Calculated properties

Formula & Space group & Case & Method & Remark & Result \\
\hline
BaB$_{2}$S$_{4}$ & Cc & - & DFT-r2SCAN & signs depend on the cell's orientation & piezoelectric strain coefficient (d31) 3.8 pC/N; piezoelectric strain coefficient (d32) -7.2 pC/N; piezoelectric strain coefficient (d33) 11.1 pC/N; piezoelectric strain coefficient (d35) 21.9 pC/N \\
Ca$_{2}$Mo$_{3}$O$_{8}$ & P6$_{3}$mc & - & r2SCAN+U & - & rms displacement along one axis at 0 K (Ca) 0.048 Å; rms displacement along one axis at 0 K (Mo) 0.034 Å; rms displacement along one axis at 0 K (O) 0.056 Å \\
Pt$_{2}$SnS$_{6}$ & C2/m & for T = 300 K & r2SCAN+rVV10 & - & frequency below which heat is carried (50%) 65 cm-1; frequency below which heat is carried (90%) 125 cm-1 \\
Zn$_{2}$Fe$_{3}$RhO$_{8}$ & R$\bar{3}$m & - & r2SCAN+U & - & formation energy -1.60 eV per atom \\
Mn$_{2}$GeS$_{4}$ & Pnma & - & r2SCAN and HSE06 & - & electronic permittivity 5.98; ionic permittivity 6.32; refractive index 2.45; birefringence 0.158; reflectance below the gap 0.176; electronic polarisability 21.1 Å³ per formula unit \\
FeHfF$_{6}$ & Immm & - & PBEsol+U & - & strongest infrared line 480 cm-1; strongest infrared line's intensity 700 km/mol; total infrared intensity 2742 km/mol; highest polar longitudinal frequency 613 cm-1 \\
Ba$_{2}$HfP$_{2}$N$_{6}$ & R$\bar{3}$m & - & DFT-r2SCAN & - & highest polar longitudinal frequency 1206 cm-1 \\
RbBi$_{2}$Br$_{7}$ & P$\bar{1}$ & - & r2SCAN+rVV10 & - & rms displacement at 298 K (Rb, a) 0.294 Å; rms displacement at 298 K (Rb, b) 0.257 Å; rms displacement at 298 K (Rb, c) 0.237 Å; rms displacement at 298 K (Bi, a) 0.164 Å; rms displacement at 298 K (Bi, b) 0.173 Å; rms displacement at 298 K (Bi, c) 0.153 Å \\